DFT results

When Sn interstitial in a-La₂O₃ (mean over cells' lowest sites) is calculated with DD-PBE0 on r2SCAN geometries (remark: not checked against measurements; a learned potential made the glass; this method may prefer other sites), the trap level E_t − E_v (+4/+2) is 2.40 eV and the trap level E_t − E_v (+2/0) is 3.99 eV.
We ran RPBE//r2SCAN+rVV10 on the ligand transfer F* + AlCl(CH3)2 → CH3* + AlFCl(CH3), which hands CH3 to a top Si atom (originally bonded to 3 N and 1 F) on β-Si₃N₄(0001) with F and NH coverages of 6.0 and 6.0 nm⁻², respectively (1.50 nm² cell) (remark: r2SCAN+rVV10 missed its lab check on barriers; a higher saddle may lie on the way) and found that its ΔE‡ relative to the adsorbed state is 2.06 eV, its transition state energy with respect to the separated reactants is 2.12 eV, its reverse activation barrier relative to the adsorbed products is 1.97 eV and its overall barrier including desorption (largest rise from any state to a later one) is 2.12 eV.
When intermediate 1 for oxidative attack of H₂O₂ on the Al-As bond of Al(OH)₂(H₂O)-AsH₂ (AlAs model cluster) in aqueous solution (3 further explicit waters, etchant at 1 mol/L, multistep oxidation; at this point: with the bond whole and a new group other than water on the metal) is calculated with ωB97M-V/SMD//B3LYP-D4, the Wiberg bond order (WBO) of the aluminum–arsenic bond to the leaving group is 0.78, the charge of the central Al in Knizia's intrinsic atomic orbital scheme is 1.26 e and the intrinsic atomic orbital (IAO) charge of the departing arsenic is -0.34 e.
We ran transition-state theory with Eckart tunneling on ωB97M-V//ωB97X-D3(BJ) on the gas-phase reaction between CrO₂Cl₂ and NH₃ yielding the addition product Cr(NH₂O)(OH)Cl₂ (remark: not checked against measurements; spin-contaminated; part of the path wasn't followed, so the barrier may be higher; one step's saddle wasn't found in DFT; needs a change of spin, so may be far slower; may be far slower at low pressure) and found that its log10 of the singlet-channel reaction efficiency k/k_coll at 100 °C in the high-pressure limit is -14.3, its log10 of the singlet-channel reaction efficiency k/k_coll at 200 °C in the high-pressure limit is -12.1, its log10 of the singlet-channel reaction efficiency k/k_coll at 300 °C in the high-pressure limit is -10.7 and its log10 of the singlet-channel reaction efficiency k/k_coll at 400 °C in the high-pressure limit is -9.6.